Mo5Nb4Ta in P4/mmm, (110) facet, d_slab = 6.8 Å / PBEsol / work function Φ: 4.66 eV
Bi2HgCaBa in Cmc21, (110) facet, d_slab = 9.4 Å / HISS+SOC (remark: doubtful: it includes the strain energy of another functional's geometry) / E_surf: 0.62 J/m^2